the aqueous cleavage of the Si-O bond of SiF3-OSiH3 (a cluster model of SiO2) by HF, 1 further explicit water, etchant at 1 mol/L, associative path
functional: ωB97M-V/SMD//B3LYP-D4
remark: this method missed its lab check; no saddle was found, so a constrained structure stands in for it
E_elec(TS3, Si–O cleavage) − ΣE_elec(isolated reactants): -3.2 kJ/mol

HF attack on a Ga(OH)2(H2O)-AsH2 cluster representing GaAs with Ga–As bond rupture in aqueous medium, no added explicit waters, c(etchant) = 1 mol dm⁻³, path starting with coordination of the new group to the metal
functional: ωB97M-V/SMD//B3LYP-D4
remark: this method missed its lab check; the vibrations don't confirm a saddle; includes the metal's uptake of water; the metal may hold too few waters
E_elec(TS3, Ga–As cleavage) − ΣE_elec(isolated reactants): -48.9 kJ/mol

H2PO4⁻-induced splitting of the Si–N bond of the water-solvated silicon nitride cluster Si(NH2)2F-NHSiH3, explicit solvation by 3 further H2O, 1 mol dm⁻³ etchant, by an associative mechanism
functional: ωB97M-V/SMD//B3LYP-D4
remark: this method missed its lab check; no saddle was found, so a constrained structure stands in for it
E_elec(TS3, Si–N cleavage) − ΣE_elec(isolated reactants): -38.5 kJ/mol